According to PBEsol on r2SCAN+rVV10 geometries, a vacuum-separated Hf0.5Zr0.5O2 (111) slab containing 6 cation planes and constructed from the non-centrosymmetric orthorhombic structure (space group Pca2_1) (polar axis ∥ c, Hf–Zr alternating planes, 1×2 cell, 2(OH⁻ on +P face + H⁺ on −P face), 2 La on Hf and 1 V_O per 91 Å² cell, dopants at the −P surface, in its outermost cation layer) (remark: not checked against measurements; includes a lasting rearrangement of the host) has a La solution energy with hexagonal La2O3 as reactant and monoclinic HfO2 as product of -1.029 eV per La.
At the r2SCAN on r2SCAN+rVV10 geometries level, a vacuum-separated ZrO2 (001) slab containing 6 cation planes and constructed from the non-centrosymmetric orthorhombic structure (space group Pca2_1) (polarization along c, 1×2 cell, OH⁻-capped positive face and H⁺-capped negative face with 2 of each per cell, 1 La replacing Zr and 1 F replacing O per 53 Å² cell, dopants at the film center) (remark: not checked against measurements; includes a rearrangement of a face) shows a ΔE_sol for host + hexagonal La2O3 + HF → La-doped host + monoclinic ZrO2 + H2O of -0.999 eV per La.